Q: What does hybrid DFT (HSE06) give for Co on Hf's site in HfZrO4 (Pc) (polar orthorhombic phase, Hf and Zr in alternate (001) planes, charge -3, spin 1, about C1 symmetry, nucleus: Zr with 7 O at 1.97 to 2.29 Å, 3.15 Å from the atom with the most spin)?
A: The net spin on the atom (in its Voronoi cell) is -0.039 electrons, the net s spin on the atom (in its PAW sphere) is -0.003 electrons, the net p spin on the atom (in its PAW sphere) is -0.001 electrons and the net d spin on the atom (in its PAW sphere) is -0.025 electrons.

Task: estimate the r²SCAN on HSE06 geometries result for the La-Ta pair (LaHf–TaHf) in ferroelectric orthorhombic HfO$_2$ (charge -3, spin 1/2, about C1 symmetry, nucleus: Hf with 7 O at 2.07 to 2.50 Å, 3.05 Å from the atom with the most spin) (remark: the electron may be partly the host's own).
Answer: net spin on the atom (in its Voronoi cell) 0.111 electrons

Task: estimate the hybrid DFT (HSE06) result for a W substitutional on Si (WSi) in 3C-SiC (F$\bar{4}$3m) (3C polytype, charge +1, spin 1/2, about D2d symmetry, nucleus: Si with 4 C at 1.87 to 1.90 Å, 3.13 Å from the atom with the most spin, mean of 8 alike).
Answer: net spin on the atom (in its Voronoi cell) 0.017 electrons, net s spin on the atom (in its PAW sphere) 0.004 electrons, net p spin on the atom (in its PAW sphere) 0.008 electrons and net d spin on the atom (in its PAW sphere) 0.001 electrons

Q: What does PBEsol on HSE06 geometries give for the Be-Mn pair (BeGa–MnGa) in GaN (charge +1, spin 1, about Cs symmetry, nucleus: Mn with 4 N at 1.72 to 1.84 Å, part of the defect and with the most spin)?
A: The net spin on the atom (in its Voronoi cell) is 1.759 electrons.